Task: estimate the DD-r2SCAN + one-dimensional multiphonon theory with HSE06 coupling result for an oxygen-site vacancy in IGZO [P2/m, #10] (cation-ordered structure, O site coordinated by 3 In + 1 Zn, average distance 2.12 Å, total magnetic moment 0 μB for q = +2 and 1 μB for q = +1, metastable configuration for q = +2) (remark: one charge is never the lowest (negative U); from an extrapolated curve; near or past the s-wave limit, so it only shows fast capture; such values missed their lab check badly, and real capture can be far faster).
Answer: electron-capture cross section of the +2 charge state at room temperature, direct multiphonon process 6e-12 cm²

Task: estimate the LC-ωPBE-D3(BJ)/SMD//B3LYP-D4 with no outer waters result for the stepwise complex formation equilibrium [GaCl$_3$(H$_2$O)] + Cl⁻ ⇌ [GaCl$_4$]⁻ + H$_2$O in aqueous medium (remark: the same calculation in ωB97M-V/SMD missed its lab check; the method's mean absolute error on like measurements is 8.8 log units).
Answer: base-10 logarithm of the binding constant K at 25 °C 13.2